{"compound": "Heusler Co2MnSb", "method": "r²SCAN", "energy of formation [eV/atom]": -0.17}